Computed values

## LiMg₂Zr₂TaN₆ in Fdd2
r2SCAN results
net magnetic moment μ: 0.00 μ_B/atom

## VMo₆Se₈ in P1
r2SCAN results
volume: 21.0 A^3/atom

## AgPbRu₂O₇ in Imma, (112) surface
r2SCAN results
specific surface energy: 1.02 J/m2

## CsSi₃BP₄ in P2₁/m
HSE06 results
theoretical smallest direct band-gap energy Eg,dir: 2.22 eV
theoretical fundamental gap including spin–orbit effects: 2.16 eV

## ReB₃ in P6̄m2
PBEsol results
formation enthalpy: -0.33 eV/atom

## LuV₃₁C₃₁H in C2/m
r2SCAN results
bulk modulus B: 294 GPa

## α-LiAlO2 in R-3m, start: r²SCAN
G0W0@r2SCAN results
smallest direct energy gap from single-shot GW with r²SCAN orbitals and eigenvalues: 10.21 eV
offset of the smallest direct gap above the band gap in G0W0 starting from r2SCAN: 0.11 eV

## KW₃Te₃ in R3̄, (112̄3) surface
r2SCAN+rVV10 results
specific surface energy: 0.60 J/m2

## Rh₆CdIn₅ in Cmmm
r2SCAN results
formation enthalpy: -0.49 eV/atom

## EuAl in Pmmn
r2SCAN results
formation enthalpy: -0.35 eV/atom

## Mg9In14GeS32 in P1
HSE06 results
theoretical energy band gap: 1.11 eV

## Sc3ZrN in R-3m
r2SCAN results
theoretical energy band gap: 0.00 eV

## BaRuO₃ in Pmn2₁
r2SCANh results
theoretical energy band gap: 1.33 eV

## Ca₂₄Sn₃TeO₃₂ in Pm3̄m
r2SCANh results
net magnetic moment μ: 0.00 μ_B/atom

## Ca4SiS2 in Cmcm, (131) surface
r2SCAN results
specific surface energy: 0.65 J/m2

## PdHf₇Ge₁₆O₄₈ in P2
r2SCAN results
crystal density: 5.48 g/cc
ΔE vs. competing phases: 87 meV/atom
crystal binding energy relative to isolated atoms: 5.68 eV/atom

## Ba₂LaYPd₄ in Pmm2
r2SCAN results
formation enthalpy: -0.71 eV/atom

## LiCaLaWO₆ in Pc, (101̄) surface
r2SCAN results
specific surface energy: 0.93 J/m2

## Hf₃Sn₂N₂ in R3̄m, (0001) surface, slab: large
r2SCAN results
meta-GGA (r2SCAN) adsorption energy for *H: 0.13 eV

## GaCl3 in Cmce
optB86b-vdW results
crystal density: 2.71 g/cc
ΔE vs. competing phases: -203 meV/atom
measured: GaCl3 (phase not stated): density 2.47 g/cm³ (solid)

## ScGeTe₃ in R3̄
HSE06 results
theoretical smallest direct band-gap energy Eg,dir: 1.56 eV
theoretical fundamental gap including spin–orbit effects: 0.83 eV

## KPbBiTeO₆ in R3̄
r2SCANh results
volume: 17.1 A^3/atom

## KNa5Ra3Ba6Hg3As6S6 in P31m
r2SCAN results
net magnetic moment μ: 0.00 μ_B/atom

## LuHf2Pt3SnGeBi in C2221
r2SCAN results
net magnetic moment μ: 0.00 μ_B/atom

## Cs₂SrF₄ in Pbam
r2SCAN results
volume: 23.9 A^3/atom

## ScSb₂Te₂ in R3̄m
r2SCAN+rVV10 results
volume: 30.4 A^3/atom

## LaBi₂CuO₄Br₂ in C222
HSE06 results
net magnetic moment μ: 0.00 μ_B/atom

## chalcopyrite CuFeS₂
r2SCAN results
crystal density: 4.23 g/cc
ΔE vs. competing phases: -39 meV/atom
crystal binding energy relative to isolated atoms: 4.16 eV/atom
measured: density 4.19 g/cm³ (chalcopyrite)

## Fe₅Al₄O₂N₃ in P4̄m2
r2SCAN results
crystal density: 4.75 g/cc
ΔE vs. competing phases: 151 meV/atom
crystal binding energy relative to isolated atoms: 5.40 eV/atom
density of states at the Fermi energy: 0.21 per eV per atom

## Tl₂Ga₄O₉ in P3c1
r2SCAN results
hydrogenic donor binding energy: 8.8 meV
effective Bohr radius of a hydrogenic donor: 44.6 angstrom
static relative permittivity εr screening a point charge: 18.4

## MnIrTe in F4̄3m
r2SCAN results
ΔE vs. competing phases: 185 meV/atom

## Cu₁₁Mg₂BeInSn₅Te₂₀ in I4̄
r2SCAN+rVV10 results
shear modulus G: 22 GPa
tensile modulus: 57 GPa